DFT results

ωB97X-D3(BJ) run on gaseous RuH(iPr-amd)(CO)2, name: dicarbonyl(N,N'-diisopropylacetamidinato)hydridoruthenium finished: Hirshfeld charge on the Ru atom = 0.34 e, Hirshfeld charge on the lone H on the central Ru = -0.05 e, Hirshfeld charge on the N,N'-diisopropylacetamidinato ligand = -0.14 e, Hirshfeld charge on each carbonyl ligand = -0.08 e